Relaxed structures from a DFT study of F on N's site next to In on Ga's site in GaN (P63mc)

They can include metastable forms and reference structures, such as a clean host or a free molecule. Learned potentials proposed many of the starting structures, and made any amorphous part.

A periodic cell (FGa77InN77, charge +2), relaxed in HSE06:
156
Lattice="11.1469 -2.7582 5.178 -1.5924 -8.2745 10.356 6.3697 -5.5163 -10.356" pbc="T T T"
N 7.965 -6.433 -8.392
Ga 6.369 -7.355 -7.767
N 6.369 -7.358 -5.811
N 9.564 -7.363 -5.814
N 12.742 -7.357 -5.813
N 4.78 -4.598 -5.821
Ga 6.373 -9.202 -5.192
Ga 7.966 -6.467 -5.214
Ga 4.77 -6.436 -5.195
Ga 11.156 -6.433 -5.191
N 6.365 -9.211 -3.242
N 9.557 -9.211 -3.24
N 12.738 -9.193 -3.221
N 15.926 -9.195 -3.216
N 7.963 -6.457 -3.202
N 4.759 -6.43 -3.244
N 11.164 -6.43 -3.242
N 3.185 -3.674 -3.224
N 6.354 -3.668 -3.231
Ga 7.964 -4.59 -2.939
Ga 4.769 -10.119 -2.594
Ga 7.961 -10.116 -2.596
Ga 11.153 -10.122 -2.593
Ga 14.331 -10.115 -2.59
Ga 6.322 -7.381 -2.638
Ga 9.602 -7.382 -2.635
Ga 12.754 -7.357 -2.592
Ga 15.924 -7.355 -2.596
Ga 4.762 -4.606 -2.606
N 6.224 -7.415 -0.702
N 9.698 -7.416 -0.7
F 7.963 -4.452 -0.662
N 6.37 -12.87 -0.634
N 4.752 -10.139 -0.643
N 7.96 -10.098 -0.637
N 11.172 -10.136 -0.643
N 14.334 -10.118 -0.641
N 3.148 -7.358 -0.644
N 12.773 -7.357 -0.64
N 4.772 -4.605 -0.644
N 11.154 -4.606 -0.643
N 3.184 -1.838 -0.633
Ga 4.772 -11.966 0.008
Ga 11.159 -11.962 -0.002
Ga 7.955 -11.944 0.002
Ga 14.332 -11.949 -0.003
Ga 6.327 -9.243 -0.007
Ga 9.595 -9.245 -0.006
Ga 12.75 -9.198 -0.005
In 7.961 -6.609 0.038
Ga 4.713 -6.451 0.009
Ga 11.207 -6.45 0.011
Ga 14.347 -6.435 -0.001
Ga 3.142 -3.673 0.001
Ga 1.59 -0.912 0.009
Ga 6.136 -3.532 0.086
N 9.556 -14.71 1.95
N 11.148 -11.951 1.948
N 14.33 -11.954 1.949
N 3.184 -9.191 1.948
N 6.367 -9.182 1.945
N 9.553 -9.182 1.945
N 12.732 -9.192 1.947
N 3.189 -3.68 1.949
N 4.782 -11.952 1.963
N 7.96 -11.945 1.958
N 1.588 -6.435 1.951
N 4.773 -6.437 1.953
N 11.148 -6.434 1.956
N 6.369 -3.675 1.956
N 9.556 -3.677 1.96
N 7.96 -6.42 2.093
Ga 6.373 -12.869 2.593
Ga 9.558 -12.864 2.58
Ga 12.738 -12.864 2.59
Ga 4.773 -10.108 2.582
Ga 7.961 -10.102 2.58
Ga 11.146 -10.114 2.587
Ga 14.316 -10.117 2.582
Ga 3.172 -7.358 2.591
Ga 6.337 -7.364 2.637
Ga 9.583 -7.365 2.638
Ga 12.743 -7.361 2.588
Ga 1.59 -4.601 2.588
Ga 4.761 -4.611 2.609
Ga 7.962 -4.573 2.633
Ga 11.165 -4.608 2.615
Ga 3.187 -1.841 2.586
Ga 6.371 -1.814 2.609
N 9.563 -12.872 4.532
N 12.734 -12.876 4.539
N 1.603 -10.115 4.537
N 4.778 -10.103 4.537
N 7.961 -10.1 4.535
N 11.133 -10.115 4.538
N 3.183 -7.352 4.542
N 12.729 -7.358 4.539
N 1.595 -4.601 4.536
N 4.784 -4.602 4.545
N 14.329 -15.636 4.55
N 6.375 -12.872 4.577
N 6.361 -7.358 4.569
N 9.56 -7.355 4.569
N 7.962 -4.584 4.561
N 11.147 -4.595 4.553
Ga 4.755 -11.935 5.133
Ga 7.994 -11.933 5.131
Ga 12.739 -14.708 5.182
Ga 11.152 -11.951 5.174
Ga 14.318 -11.956 5.173
Ga 3.187 -9.185 5.176
Ga 6.369 -9.195 5.184
Ga 9.555 -9.194 5.186
Ga 12.716 -9.198 5.178
Ga 1.595 -6.434 5.179
Ga 4.77 -6.438 5.191
Ga 7.959 -6.433 5.183
Ga 11.147 -6.433 5.193
Ga 3.187 -3.692 5.169
Ga 6.366 -3.674 5.192
Ga 9.556 -3.677 5.196
N 12.744 -14.708 7.128
N 11.149 -11.95 7.13
N 7.981 -11.943 7.123
N 3.182 -9.192 7.131
N 6.37 -9.2 7.138
N 9.554 -9.196 7.136
N 1.588 -6.437 7.131
N 4.776 -6.442 7.136
N 7.96 -6.436 7.131
N 11.15 -6.434 7.138
Ga 9.574 -12.879 7.75
Ga 12.745 -12.872 7.76
Ga 1.592 -10.111 7.768
Ga 4.773 -10.095 7.755
Ga 7.965 -10.098 7.757
Ga 11.148 -10.113 7.766
Ga 0.001 -7.354 7.77
Ga 6.371 -7.352 7.765
Ga 9.554 -7.35 7.76
Ga 3.18 -7.349 7.765
N 4.773 -10.092 9.714
N 7.964 -10.098 9.715
N 11.145 -10.115 9.721
N 6.376 -7.365 9.718
N 3.181 -7.339 9.719
N 9.554 -7.347 9.711
Ga 11.19 -11.947 10.358
Ga 8.197 -11.81 10.446
Ga 3.157 -9.153 10.357
Ga 6.372 -9.18 10.371
Ga 9.58 -9.158 10.356
N 11.143 -11.953 12.307
N 6.371 -9.195 12.313
N 9.551 -9.201 12.304
Ga 7.962 -10.09 12.971

A periodic cell (FGa77InN77), relaxed in HSE06:
156
Lattice="11.1469 -2.7582 5.178 -1.5924 -8.2745 10.356 6.3697 -5.5163 -10.356" pbc="T T T"
N 7.958 -6.434 -8.398
Ga 6.363 -7.359 -7.773
N 4.764 -4.61 -5.852
N 6.364 -7.365 -5.822
N 9.561 -7.361 -5.822
N 12.74 -7.352 -5.814
Ga 6.364 -9.206 -5.183
Ga 7.961 -6.462 -5.219
Ga 4.772 -6.439 -5.196
Ga 11.15 -6.431 -5.189
N 6.3 -3.651 -3.343
N 6.371 -9.188 -3.234
N 9.556 -9.203 -3.24
N 12.735 -9.194 -3.218
N 15.921 -9.2 -3.226
N 4.771 -6.429 -3.244
N 7.965 -6.443 -3.24
N 11.158 -6.434 -3.245
N 3.174 -3.67 -3.231
Ga 7.934 -4.563 -2.952
Ga 4.782 -10.107 -2.588
Ga 7.962 -10.105 -2.59
Ga 11.147 -10.118 -2.582
Ga 14.328 -10.123 -2.594
Ga 6.354 -7.353 -2.594
Ga 9.585 -7.369 -2.598
Ga 12.745 -7.356 -2.589
Ga 15.914 -7.359 -2.616
Ga 4.764 -4.593 -2.625
F 7.698 -3.735 -1.226
N 9.686 -7.441 -0.683
N 6.332 -7.344 -0.665
N 4.767 -4.583 -0.658
N 6.365 -12.865 -0.632
N 4.783 -10.103 -0.636
N 7.961 -10.095 -0.638
N 11.169 -10.143 -0.635
N 14.337 -10.128 -0.641
N 12.778 -7.368 -0.641
N 3.177 -7.343 -0.641
N 11.196 -4.614 -0.646
N 3.168 -1.829 -0.635
Ga 11.159 -11.967 -0.004
Ga 14.335 -11.964 -0.002
Ga 4.777 -11.938 0
Ga 7.947 -11.924 -0.001
Ga 3.189 -9.184 -0.01
Ga 6.378 -9.158 -0.008
Ga 9.578 -9.214 -0.001
Ga 12.748 -9.205 -0.006
Ga 11.189 -6.46 -0.007
Ga 4.775 -6.434 -0.003
Ga 14.342 -6.434 -0.009
In 8.067 -6.176 -0.011
Ga 3.155 -3.669 -0.007
Ga 1.579 -0.91 0.004
Ga 9.578 -3.789 0.068
Ga 6.194 -3.538 0.053
N 11.153 -11.955 1.948
N 3.181 -9.185 1.942
N 6.369 -9.183 1.944
N 12.739 -9.195 1.949
N 3.187 -3.679 1.946
N 9.545 -14.702 1.957
N 4.776 -11.947 1.955
N 7.959 -11.942 1.955
N 14.335 -11.95 1.952
N 9.563 -9.197 1.954
N 1.587 -6.435 1.952
N 4.778 -6.432 1.953
N 11.146 -6.438 1.955
N 6.372 -3.666 1.957
N 9.57 -3.666 2.019
N 7.962 -6.455 2.139
Ga 6.369 -12.867 2.581
Ga 9.558 -12.861 2.577
Ga 12.744 -12.869 2.585
Ga 4.778 -10.096 2.565
Ga 7.961 -10.095 2.578
Ga 11.149 -10.116 2.587
Ga 14.331 -10.111 2.584
Ga 6.362 -7.361 2.624
Ga 9.567 -7.369 2.627
Ga 12.735 -7.357 2.584
Ga 3.182 -7.35 2.586
Ga 1.591 -4.6 2.59
Ga 4.773 -4.605 2.599
Ga 7.973 -4.598 2.63
Ga 11.159 -4.606 2.609
Ga 3.183 -1.84 2.583
Ga 6.37 -1.816 2.6
N 6.371 -12.87 4.547
N 9.571 -12.872 4.523
N 12.745 -12.867 4.536
N 1.609 -10.112 4.537
N 4.777 -10.089 4.513
N 7.962 -10.098 4.53
N 11.144 -10.114 4.543
N 12.733 -7.356 4.539
N 3.182 -7.345 4.54
N 1.593 -4.596 4.538
N 4.781 -4.598 4.543
N 14.333 -15.62 4.557
N 6.353 -7.366 4.579
N 9.567 -7.366 4.58
N 7.955 -4.584 4.577
N 11.146 -4.601 4.559
Ga 4.736 -11.929 5.084
Ga 7.995 -11.934 5.121
Ga 12.739 -14.702 5.176
Ga 11.156 -11.95 5.175
Ga 3.188 -9.182 5.172
Ga 6.368 -9.202 5.192
Ga 9.555 -9.2 5.196
Ga 12.733 -9.195 5.177
Ga 1.59 -6.432 5.179
Ga 4.773 -6.437 5.192
Ga 7.959 -6.44 5.173
Ga 11.145 -6.439 5.194
Ga 3.186 -3.685 5.173
Ga 6.365 -3.672 5.192
Ga 9.553 -3.673 5.181
N 12.735 -14.704 7.122
N 7.991 -11.952 7.074
N 11.15 -11.952 7.127
N 3.175 -9.181 7.126
N 6.368 -9.22 7.15
N 9.544 -9.211 7.149
N 1.586 -6.429 7.131
N 4.776 -6.441 7.141
N 7.959 -6.446 7.133
N 11.146 -6.441 7.142
Ga 9.564 -12.881 7.76
Ga 12.743 -12.868 7.762
Ga 1.589 -10.106 7.764
Ga 4.757 -10.112 7.765
Ga 7.959 -10.14 7.799
Ga 11.146 -10.117 7.773
Ga -0.002 -7.351 7.77
Ga 6.37 -7.368 7.768
Ga 9.549 -7.366 7.77
Ga 3.176 -7.345 7.768
N 11.152 -10.115 9.724
N 4.704 -10.025 9.733
N 6.38 -7.378 9.721
N 9.552 -7.375 9.723
N 3.164 -7.317 9.72
N 7.968 -10.181 9.758
Ga 11.167 -11.951 10.357
Ga 6.373 -9.215 10.358
Ga 9.547 -9.218 10.364
Ga 3.133 -9.131 10.364
N 11.145 -11.949 12.311
N 6.372 -9.194 12.313
N 9.557 -9.187 12.317
Ga 7.969 -10.101 12.96

A periodic cell (FGa77InN77, charge +2), relaxed in DD-r2SCAN (18.4% exact exchange):
156
Lattice="11.0986 -2.7462 5.1569 -1.5855 -8.2385 10.3138 6.342 -5.4924 -10.3138" pbc="T T T"
N 7.93 -6.405 -8.358
Ga 6.342 -7.323 -7.735
N 6.341 -7.326 -5.787
N 9.521 -7.331 -5.79
N 12.687 -7.326 -5.79
N 4.76 -4.578 -5.797
Ga 6.344 -9.162 -5.171
Ga 4.749 -6.409 -5.174
Ga 7.931 -6.438 -5.19
Ga 11.107 -6.405 -5.17
N 6.337 -9.171 -3.229
N 9.515 -9.171 -3.227
N 12.682 -9.153 -3.208
N 15.857 -9.155 -3.203
N 4.737 -6.402 -3.232
N 7.928 -6.428 -3.185
N 11.116 -6.402 -3.23
N 3.171 -3.658 -3.211
N 6.326 -3.652 -3.217
Ga 7.929 -4.569 -2.919
Ga 4.748 -10.076 -2.583
Ga 7.925 -10.072 -2.585
Ga 11.104 -10.078 -2.582
Ga 14.268 -10.071 -2.58
Ga 9.561 -7.351 -2.624
Ga 6.293 -7.35 -2.627
Ga 12.698 -7.325 -2.581
Ga 15.854 -7.323 -2.585
Ga 4.741 -4.586 -2.595
N 6.195 -7.384 -0.7
N 9.657 -7.384 -0.698
F 7.927 -4.427 -0.666
N 6.342 -12.814 -0.631
N 4.73 -10.096 -0.64
N 7.925 -10.054 -0.635
N 11.122 -10.092 -0.641
N 14.272 -10.074 -0.639
N 3.133 -7.327 -0.642
N 12.718 -7.325 -0.638
N 4.752 -4.586 -0.642
N 11.103 -4.587 -0.641
N 3.17 -1.83 -0.631
Ga 4.751 -11.914 0.008
Ga 7.92 -11.892 0.002
Ga 11.11 -11.91 -0.002
Ga 14.269 -11.897 -0.003
Ga 6.3 -9.202 -0.007
Ga 9.552 -9.204 -0.005
Ga 12.694 -9.158 -0.005
In 7.925 -6.569 0.032
Ga 4.691 -6.424 0.009
Ga 11.158 -6.422 0.011
Ga 14.285 -6.407 -0.001
Ga 3.13 -3.658 0.001
Ga 1.583 -0.908 0.009
Ga 6.113 -3.519 0.083
N 9.514 -14.646 1.941
N 11.099 -11.9 1.94
N 14.268 -11.902 1.941
N 3.17 -9.151 1.939
N 12.676 -9.152 1.938
N 6.339 -9.142 1.936
N 9.511 -9.142 1.937
N 1.58 -6.408 1.942
N 4.751 -6.409 1.945
N 11.099 -6.406 1.947
N 3.175 -3.664 1.941
N 6.342 -3.66 1.946
N 9.512 -3.662 1.95
N 4.761 -11.9 1.954
N 7.925 -11.894 1.95
N 7.925 -6.392 2.085
Ga 6.344 -12.814 2.584
Ga 9.516 -12.809 2.569
Ga 12.682 -12.808 2.58
Ga 4.752 -10.064 2.572
Ga 7.926 -10.058 2.57
Ga 11.096 -10.07 2.576
Ga 14.253 -10.073 2.571
Ga 3.158 -7.326 2.581
Ga 6.31 -7.332 2.626
Ga 9.54 -7.333 2.627
Ga 12.687 -7.33 2.577
Ga 1.583 -4.581 2.578
Ga 4.74 -4.592 2.598
Ga 7.927 -4.554 2.624
Ga 11.116 -4.589 2.604
Ga 3.173 -1.833 2.576
Ga 6.343 -1.807 2.598
N 14.266 -15.569 4.531
N 9.521 -12.816 4.513
N 12.678 -12.82 4.52
N 1.595 -10.071 4.519
N 4.756 -10.059 4.519
N 7.926 -10.057 4.517
N 11.084 -10.071 4.519
N 3.168 -7.32 4.523
N 6.333 -7.326 4.549
N 12.674 -7.326 4.52
N 1.587 -4.581 4.517
N 4.763 -4.581 4.525
N 7.927 -4.564 4.543
N 11.098 -4.575 4.534
N 6.347 -12.816 4.558
N 9.518 -7.323 4.55
Ga 4.734 -11.883 5.113
Ga 7.958 -11.881 5.112
Ga 3.172 -3.676 5.148
Ga 12.684 -14.645 5.161
Ga 11.103 -11.899 5.153
Ga 14.256 -11.905 5.152
Ga 6.341 -9.155 5.163
Ga 9.513 -9.154 5.165
Ga 12.66 -9.158 5.157
Ga 3.173 -9.145 5.155
Ga 1.587 -6.406 5.157
Ga 4.749 -6.41 5.17
Ga 7.924 -6.405 5.162
Ga 11.098 -6.405 5.172
Ga 6.338 -3.658 5.171
Ga 9.514 -3.661 5.175
N 12.689 -14.645 7.099
N 7.946 -11.891 7.095
N 11.1 -11.899 7.1
N 3.167 -9.152 7.102
N 6.341 -9.16 7.108
N 9.512 -9.156 7.106
N 1.58 -6.41 7.101
N 4.754 -6.414 7.106
N 7.925 -6.408 7.102
N 11.102 -6.406 7.108
Ga 9.532 -12.823 7.718
Ga 12.689 -12.816 7.728
Ga 1.584 -10.067 7.736
Ga 4.751 -10.05 7.724
Ga 7.93 -10.053 7.726
Ga 11.099 -10.069 7.735
Ga 0 -7.322 7.739
Ga 3.166 -7.317 7.733
Ga 6.343 -7.32 7.734
Ga 9.512 -7.318 7.728
N 7.928 -10.054 9.674
N 11.096 -10.072 9.681
N 4.753 -10.048 9.674
N 3.167 -7.307 9.679
N 6.348 -7.333 9.678
N 9.512 -7.315 9.671
Ga 11.139 -11.895 10.316
Ga 3.143 -9.114 10.315
Ga 6.344 -9.139 10.329
Ga 9.537 -9.119 10.313
Ga 8.157 -11.76 10.401
N 11.094 -11.902 12.257
N 6.342 -9.156 12.262
N 9.509 -9.162 12.253
Ga 7.926 -10.047 12.917

A periodic cell (FGa77InN77), relaxed in DD-r2SCAN (18.4% exact exchange):
156
Lattice="11.0986 -2.7462 5.1569 -1.5855 -8.2385 10.3138 6.342 -5.4924 -10.3138" pbc="T T T"
N 7.924 -6.407 -8.362
Ga 6.336 -7.328 -7.739
N 6.337 -7.334 -5.796
N 9.519 -7.33 -5.797
N 12.685 -7.322 -5.79
N 4.743 -4.591 -5.827
Ga 6.336 -9.168 -5.16
Ga 4.752 -6.412 -5.173
Ga 7.926 -6.434 -5.194
Ga 11.102 -6.404 -5.166
N 6.269 -3.634 -3.331
N 9.515 -9.164 -3.226
N 12.68 -9.155 -3.203
N 15.853 -9.161 -3.212
N 6.344 -9.149 -3.219
N 4.75 -6.402 -3.229
N 7.931 -6.413 -3.223
N 11.11 -6.407 -3.23
N 3.16 -3.655 -3.216
Ga 7.897 -4.54 -2.938
Ga 4.762 -10.064 -2.575
Ga 7.927 -10.062 -2.578
Ga 11.099 -10.075 -2.569
Ga 14.266 -10.08 -2.581
Ga 6.327 -7.322 -2.581
Ga 9.544 -7.339 -2.586
Ga 12.69 -7.325 -2.577
Ga 15.845 -7.328 -2.604
Ga 4.743 -4.574 -2.613
F 7.656 -3.712 -1.228
N 9.646 -7.411 -0.679
N 6.307 -7.311 -0.66
N 4.75 -4.563 -0.655
N 6.338 -12.809 -0.628
N 4.764 -10.059 -0.631
N 7.927 -10.052 -0.635
N 11.121 -10.1 -0.631
N 14.275 -10.086 -0.637
N 3.164 -7.312 -0.637
N 12.724 -7.338 -0.637
N 11.148 -4.596 -0.642
N 3.155 -1.821 -0.632
Ga 4.757 -11.887 0.002
Ga 7.912 -11.872 0.001
Ga 11.111 -11.916 -0.002
Ga 14.273 -11.913 0
Ga 9.537 -9.175 0.001
Ga 12.693 -9.166 -0.004
Ga 3.175 -9.145 -0.008
Ga 6.351 -9.118 -0.006
Ga 4.755 -6.407 -0.001
Ga 11.143 -6.434 -0.005
Ga 14.28 -6.406 -0.007
In 8.036 -6.143 -0.01
Ga 3.143 -3.654 -0.006
Ga 1.573 -0.907 0.005
Ga 9.53 -3.782 0.068
Ga 6.17 -3.521 0.05
N 4.755 -11.896 1.948
N 7.924 -11.891 1.949
N 11.105 -11.904 1.942
N 14.274 -11.899 1.945
N 9.522 -9.159 1.948
N 12.684 -9.156 1.943
N 3.168 -9.145 1.935
N 6.342 -9.144 1.938
N 1.581 -6.408 1.945
N 4.757 -6.405 1.946
N 11.098 -6.411 1.948
N 3.174 -3.663 1.939
N 6.347 -3.651 1.948
N 9.504 -14.639 1.951
N 9.529 -3.651 2.013
N 7.928 -6.428 2.133
Ga 6.342 -12.812 2.572
Ga 9.517 -12.806 2.569
Ga 12.69 -12.814 2.576
Ga 4.758 -10.053 2.556
Ga 7.927 -10.052 2.57
Ga 11.101 -10.074 2.579
Ga 14.269 -10.067 2.575
Ga 3.169 -7.318 2.577
Ga 6.335 -7.33 2.615
Ga 9.525 -7.338 2.618
Ga 12.68 -7.326 2.575
Ga 1.585 -4.58 2.581
Ga 4.754 -4.585 2.588
Ga 7.939 -4.579 2.623
Ga 11.111 -4.586 2.6
Ga 3.17 -1.832 2.575
Ga 6.343 -1.809 2.59
N 14.271 -15.553 4.539
N 6.344 -12.815 4.531
N 9.529 -12.817 4.506
N 12.69 -12.811 4.519
N 1.602 -10.068 4.52
N 7.928 -10.056 4.514
N 11.096 -10.071 4.526
N 4.756 -10.045 4.495
N 3.168 -7.313 4.522
N 12.679 -7.325 4.522
N 1.586 -4.577 4.521
N 4.761 -4.578 4.525
N 11.097 -4.582 4.542
N 6.326 -7.335 4.562
N 9.526 -7.335 4.563
N 7.92 -4.565 4.561
Ga 4.715 -11.877 5.063
Ga 7.96 -11.883 5.103
Ga 12.684 -14.639 5.156
Ga 11.108 -11.899 5.156
Ga 6.341 -9.163 5.173
Ga 9.514 -9.161 5.177
Ga 12.678 -9.155 5.158
Ga 3.174 -9.142 5.153
Ga 1.583 -6.405 5.16
Ga 4.752 -6.409 5.172
Ga 7.925 -6.414 5.154
Ga 11.098 -6.412 5.175
Ga 3.172 -3.67 5.154
Ga 6.338 -3.657 5.173
Ga 9.512 -3.657 5.162
N 7.956 -11.901 7.048
N 12.68 -14.641 7.094
N 11.102 -11.901 7.099
N 6.34 -9.181 7.122
N 9.503 -9.172 7.122
N 3.161 -9.141 7.098
N 1.579 -6.401 7.103
N 4.756 -6.413 7.113
N 7.925 -6.42 7.106
N 11.098 -6.414 7.115
Ga 9.523 -12.826 7.731
Ga 12.688 -12.813 7.732
Ga 1.582 -10.063 7.734
Ga 4.735 -10.068 7.735
Ga 11.098 -10.074 7.743
Ga -0.002 -7.32 7.74
Ga 3.163 -7.313 7.739
Ga 6.342 -7.337 7.738
Ga 9.508 -7.336 7.741
Ga 7.924 -10.097 7.771
N 7.931 -10.142 9.721
N 11.103 -10.072 9.686
N 4.682 -9.978 9.694
N 3.15 -7.284 9.682
N 6.353 -7.347 9.683
N 9.511 -7.346 9.685
Ga 11.118 -11.9 10.317
Ga 6.346 -9.176 10.318
Ga 9.504 -9.181 10.324
Ga 3.119 -9.091 10.324
N 11.097 -11.897 12.263
N 6.345 -9.155 12.264
N 9.515 -9.148 12.268
Ga 7.935 -10.059 12.909

A periodic cell (FGa77InN77, charge +2), relaxed in r2SCAN:
156
Lattice="11.1433 -2.7573 5.1844 -1.5919 -8.2718 10.3687 6.3676 -5.5145 -10.3687" pbc="T T T"
N 7.962 -6.431 -8.405
Ga 6.367 -7.353 -7.776
N 6.366 -7.356 -5.819
N 9.56 -7.36 -5.822
N 12.738 -7.355 -5.822
N 4.779 -4.596 -5.83
Ga 6.37 -9.199 -5.197
Ga 7.963 -6.463 -5.217
Ga 4.768 -6.434 -5.201
Ga 11.151 -6.431 -5.197
N 6.363 -9.208 -3.248
N 9.553 -9.208 -3.245
N 12.734 -9.19 -3.226
N 15.92 -9.192 -3.222
N 7.96 -6.455 -3.204
N 4.756 -6.428 -3.25
N 11.161 -6.428 -3.248
N 3.184 -3.673 -3.229
N 6.351 -3.667 -3.236
Ga 7.961 -4.588 -2.928
Ga 4.767 -10.115 -2.596
Ga 7.958 -10.112 -2.598
Ga 11.149 -10.119 -2.595
Ga 14.326 -10.112 -2.593
Ga 6.318 -7.379 -2.64
Ga 9.599 -7.38 -2.638
Ga 12.75 -7.355 -2.594
Ga 15.918 -7.353 -2.598
Ga 4.76 -4.605 -2.608
N 6.217 -7.415 -0.706
N 9.699 -7.416 -0.704
F 7.959 -4.441 -0.677
N 6.367 -12.866 -0.636
N 4.75 -10.136 -0.645
N 7.957 -10.095 -0.64
N 11.168 -10.133 -0.645
N 14.329 -10.114 -0.644
N 3.145 -7.356 -0.646
N 12.77 -7.355 -0.642
N 4.77 -4.605 -0.647
N 11.149 -4.606 -0.646
N 3.182 -1.837 -0.636
Ga 4.77 -11.962 0.009
Ga 11.155 -11.958 0
Ga 7.952 -11.94 0.003
Ga 14.327 -11.946 -0.001
Ga 6.326 -9.24 -0.005
Ga 9.59 -9.242 -0.004
Ga 12.746 -9.195 -0.004
In 7.957 -6.595 0.033
Ga 4.71 -6.449 0.011
Ga 11.204 -6.448 0.013
Ga 14.343 -6.433 0
Ga 3.142 -3.672 0.003
Ga 1.589 -0.912 0.01
Ga 6.136 -3.532 0.085
N 11.144 -11.947 1.949
N 3.183 -9.188 1.949
N 6.364 -9.18 1.946
N 9.55 -9.18 1.947
N 12.727 -9.189 1.948
N 9.552 -14.705 1.951
N 4.78 -11.948 1.963
N 7.957 -11.942 1.959
N 14.325 -11.95 1.95
N 1.586 -6.434 1.952
N 4.77 -6.435 1.955
N 11.144 -6.432 1.957
N 3.187 -3.679 1.951
N 6.367 -3.674 1.957
N 9.552 -3.676 1.96
N 7.957 -6.418 2.099
Ga 6.37 -12.865 2.597
Ga 9.554 -12.86 2.584
Ga 12.734 -12.859 2.595
Ga 4.771 -10.105 2.586
Ga 7.957 -10.099 2.585
Ga 11.141 -10.111 2.591
Ga 14.311 -10.113 2.586
Ga 3.17 -7.356 2.596
Ga 6.334 -7.362 2.641
Ga 9.58 -7.363 2.641
Ga 12.739 -7.359 2.592
Ga 1.589 -4.599 2.592
Ga 4.759 -4.61 2.613
Ga 7.958 -4.571 2.637
Ga 11.161 -4.607 2.619
Ga 3.185 -1.84 2.591
Ga 6.369 -1.813 2.612
N 9.559 -12.867 4.536
N 12.729 -12.872 4.543
N 1.602 -10.112 4.542
N 4.776 -10.1 4.542
N 7.958 -10.097 4.54
N 11.129 -10.112 4.542
N 3.181 -7.35 4.546
N 12.725 -7.356 4.543
N 1.593 -4.6 4.54
N 4.782 -4.6 4.549
N 14.324 -15.631 4.554
N 6.373 -12.868 4.578
N 6.358 -7.356 4.573
N 9.557 -7.353 4.574
N 7.958 -4.582 4.565
N 11.143 -4.593 4.557
Ga 4.755 -11.932 5.141
Ga 7.989 -11.93 5.14
Ga 12.735 -14.704 5.189
Ga 14.313 -11.953 5.181
Ga 11.148 -11.947 5.181
Ga 3.186 -9.182 5.184
Ga 6.366 -9.192 5.191
Ga 9.551 -9.191 5.193
Ga 12.711 -9.195 5.186
Ga 1.594 -6.432 5.186
Ga 4.768 -6.436 5.198
Ga 7.956 -6.431 5.19
Ga 11.143 -6.431 5.201
Ga 3.185 -3.69 5.176
Ga 6.363 -3.672 5.199
Ga 9.552 -3.676 5.203
N 12.74 -14.704 7.136
N 7.978 -11.939 7.131
N 11.145 -11.947 7.137
N 3.18 -9.189 7.139
N 6.367 -9.197 7.145
N 9.55 -9.193 7.143
N 1.587 -6.435 7.138
N 4.774 -6.44 7.143
N 7.957 -6.434 7.138
N 11.146 -6.432 7.145
Ga 9.57 -12.875 7.76
Ga 12.74 -12.868 7.771
Ga 1.591 -10.108 7.779
Ga 4.771 -10.091 7.766
Ga 7.962 -10.094 7.768
Ga 11.144 -10.109 7.777
Ga 0 -7.351 7.781
Ga 3.179 -7.347 7.776
Ga 6.369 -7.35 7.776
Ga 9.55 -7.348 7.77
N 4.772 -10.088 9.725
N 7.961 -10.094 9.725
N 11.141 -10.112 9.731
N 6.374 -7.363 9.728
N 3.18 -7.337 9.729
N 9.55 -7.345 9.721
Ga 11.185 -11.943 10.372
Ga 3.155 -9.151 10.371
Ga 6.37 -9.177 10.385
Ga 9.576 -9.156 10.37
Ga 8.192 -11.807 10.458
N 11.139 -11.95 12.321
N 6.368 -9.192 12.327
N 9.548 -9.198 12.318
Ga 7.959 -10.087 12.987
